HSE06 on r2SCAN geometries run on a-InGaZnO (In:Ga:Zn = 1:2:1), O atom (bonded to 1 In, 2 Ga and 1 Zn at 1.91 to 2.21 Å), defect-free, quenched sample 1 (remark: such values missed their lab check; a learned potential made the glass) finished: quadrupole coupling C_Q of ¹⁷O = 2.97 MHz
DD-r2SCAN run on α-aluminium oxide, Se at the O position, net spin 1 μB at charge +1 and 0 μB at charge 0 (remark: one charge is never the lowest (negative U); such values missed their lab check) finished: vertical emission energy if radiative (electron capture at charge +1) = 5.53 eV, vertical photoionization energy (electron release from charge 0) = 8.05 eV, vertical emission energy if radiative (hole capture at charge 0) = 2.10 eV, vertical photoionization energy (hole release from charge +1) = 4.61 eV
LC-ωPBE-D3(BJ)/SMD//B3LYP-D4 with no outer waters run on conversion of [Mn(H2O)6]²⁺ to the neutral complex [Mn(HPO4)(H2O)5] in aqueous solution by uptake of HPO4²⁻ and loss of H2O, ligand, in any protonation state: phosphate (remark: the same calculation in ωB97M-V/SMD missed its lab check; the method's mean absolute error on like measurements is 8.8 log units) finished: log10 of the binding constant at 25 °C = 11.9
r2SCAN-D4/SMD//B3LYP-D4 run on aqueous Si–N bond cleavage in Si(NHSiH3)3-NH2 (Si3N4 cluster model) by H2O with the assistance of H2SO4, 3 further explicit waters, etchant at 1 mol/L, its parts already together, an alternative to the lowest path found, associative path (remark: this method missed its lab check; ωB97M-V's Si-N barriers are far below those from measured etch rates) finished: Gibbs energy barrier at 25 °C (largest rise from the reactants or any minimum reached first) = 48.0 kJ/mol